DFT results

Formula; System; Method; Remark; Binding energy (positive if bound) relative to a free F atom (Fermi level at the VBM of amorphous InGaZnO4) [eV]; Binding energy (positive if bound) relative to a free F atom (Fermi level at mid-gap of amorphous InGaZnO4) [eV]; Binding energy (positive if bound) relative to a free F atom (Fermi level at the CBM of amorphous InGaZnO4) [eV]
an O vacancy with added F near the interface of amorphous SiO2 on amorphous InGaZnO4; 0.8 Å into the amorphous InGaZnO4 from interface 1; HISS; "one site in one model; a lower structure may be missing; not checked against measurements"; 2.53; 4.31; 6.09